| formula | space group | case | functional | result | experimental value |
|---|---|---|---|---|---|
| LiYAuTl | F-43m | - | DFT (PBEsol) | G_VRH 38.91 GPa; VRH-averaged elastic modulus E 100.4 GPa; elastic stiffness coefficient c11 107.8 GPa; elastic stiffness coefficient c12 65.79 GPa; elastic stiffness coefficient c44 58.72 GPa; ν_VRH 0.290 | - |
| chalcopyrite magnesium silicon phosphide | I-42d | at a pressure of 1 GPa | MN15 | calculated electronic band gap 3.14 eV | MgSiP2 (chalcopyrite, I-42d) at ambient pressure: band gap = 2.03 eV |
| 3R-indium monoselenide | - | - | PET-OMat-S+D3(BJ) (machine-learned potential) | minimum optical phonon frequency ω_min at the Γ point (imaginary modes negative) 39.17 cm-1 | - |
| Co3Si | Pm-3m | biaxial ε∥ = +1.5%, (111) plane | AM05 | magnetic moment per atom 0.30 μ_B/atom | - |